First-principles data

When H1 Na1 S1 (#11) is calculated with AM05, the lowest Γ-point phonon frequency excluding acoustic modes (imaginary reported as negative) is 83.86 cm-1.
When C1 Si1 Sn1 (#164) (on the lattice of GeSiC) is calculated with DFT-HSE06, the lowest Γ-point phonon frequency excluding acoustic modes (imaginary reported as negative) is 28.02 cm-1.
When Cr1 V4 (#166) (+0.75% shear strain between [11-20] and [0001]) is calculated with MACE-MPA-0 (machine-learned potential), the elastic strain energy is 0.181 meV/atom and the shear component of the stress tensor is 0.602 GPa.
When L12 MnPt3 (-1.6% biaxial strain in the (110) plane) is calculated with DFT-r2SCAN, the computed E_gap is 0.00 eV.
When Ru7Rh2 (P-31m) is calculated with MACE-MPA-0 (machine-learned potential) (remark: without LO-TO splitting), the top zone-centre optical mode is 195 cm-1.
When NaAuF4 (I4/mcm) is calculated with r2SCAN+D3(BJ), the εs is 4.8.
We ran DFT-PBEsol on Fe2 Mg1 P1 Si1 (#107) and found that its K0 is 159 GPa.
We ran DFT (LDA) on Cu3 In1 (#221) and found that its N(E) within ~0.2 eV of EF is 0.280 states/eV per atom and its Fermi velocity averaged over the Fermi surface is 11.62 10⁵ m/s.
When Hf2TaMo3 (P4mm) is calculated with DFT-HSE06, the N(E) within ~0.2 eV of EF is 0.776 states/eV per atom.
When Al1 O1 Sc3 (#221) (on the lattice of Sc3GaO) is calculated with DFT-PBEsol, the dimensionless electron–phonon coupling λel-ph is 0.319 and the electron mean free path (EMFP) at 300 K is 5.642 nm.
When C1 Mn3 Zn1 (#221) is calculated with vdW-DF-C09, the N(E) within ~0.4 eV of EF is 0.815 states/eV per atom, the DOS spin polarization near EF is -34.34 % and the highest spin magnetic moment among all atomic sites is 2.442 μ_B. Measurements on C1 Mn3 Zn1 (Pm-3m) find an ordered moment of 1.6 μB (cubic, for Mn, ferromagnetic cubic phase, between 233 K and 380 K).
When D022 VPd3 (I4/mmm) (+3% shear strain between [100] and [001]) is calculated with DFT-r2SCAN, the magnetic moment is 0.32 μB per atom.